Computed values

We ran rev-vdW-DF2 on RuOF4 adsorbed on Ru(0001) precovered with 13.8 Al per nm² (1.02 nm² cell) (remark: an adsorbed state may be short-lived; it may split as it lands) and found that its shortest interfacial Ru–Al bond, adsorbate Ru to surface Al is 2.62 Å, its shortest interfacial F–Al bond, adsorbate F to surface Al is 1.76 Å, its shortest interfacial O–Al bond, adsorbate O to surface Al is 1.82 Å, its longest Ru–F bond in the adsorbed species is 2.26 Å and its Ru–O bond distance in the adsorbate is 2.04 Å.